cubic W-Fe-Al compound WFe2Al in Fm-3m, No. 225 by PBEsol (remark: not the ground state) → atomic volume 12 A^3/atom